DFT results

With r²SCAN+rVV10, we obtain for C24H12B2N4S4 [P-1] an electron DOS effective mass of 5.2 mₑ, a 300 K effective density of conduction-band states N_C of 3e+20 cm^-3, a spacing of the two lowest CBs of 2.11 eV, a valence-band hole effective mass of 2.7 mₑ, a m_h* (DOS) of 5.3 mₑ and a valence band effective density of states N_v at 300 K of 3.1e+20 cm^-3. With DFT-r2SCAN, we obtain for Sn4OF6 [P212121, orthorhombic] an electron DOS effective mass of 3.0 mₑ, a 300 K effective density of conduction-band states N_C of 1.3e+20 cm^-3, a spacing of the two lowest CBs of 0.00 eV, a valence-band hole effective mass of 1.9 mₑ, a m_h* (DOS) of 3.3 mₑ and a valence band effective density of states N_v at 300 K of 1.5e+20 cm^-3. With r²SCAN+rVV10, we obtain for InLaS2 [R3m, rhombohedral] an electron DOS effective mass of 4.3 mₑ, a 300 K effective density of conduction-band states N_C of 2.2e+20 cm^-3, a spacing of the two lowest CBs of 0.57 eV, a valence-band hole effective mass of 0.45 mₑ, a m_h* (DOS) of 0.46 mₑ and a valence band effective density of states N_v at 300 K of 7.7e+18 cm^-3. With DFT-r2SCAN, we obtain for Ag3BO3 (silver orthoborate) [R-3c, rhombohedral] an electron DOS effective mass of 0.59 mₑ, a 300 K effective density of conduction-band states N_C of 1.1e+19 cm^-3, a spacing of the two lowest CBs of 1.51 eV, a valence-band hole effective mass of 3.1 mₑ, a m_h* (DOS) of 8.9 mₑ and a valence band effective density of states N_v at 300 K of 6.7e+20 cm^-3.